Formula	Case	Method	Remark	Quadrupole coupling C_Q of ¹¹⁵In [MHz]
low-density a-InGaZnO4 model with ρ = 5.24 g·cm⁻³	In atom (bonded to 5 O at 2.03 to 2.28 Å), quenched sample no. 6, free of defects	LAK on r2SCAN geometries	such values missed their lab check, which had only other elements; a learned potential made the glass	-385